Calculated properties

formula  case  functional  remark  Voronoi spin population of the atom [electrons]
Si-I  Siᵢ defect, charge -1, spin 1/2, about C2v symmetry, nucleus: Si with 5 Si at 2.35 to 2.46 Å, 2.46 Å from the atom with the most spin, mean of 2 alike  PBEsol on HSE06 geometries  probably depends on the cell's size; sensitive to the k-mesh  0.022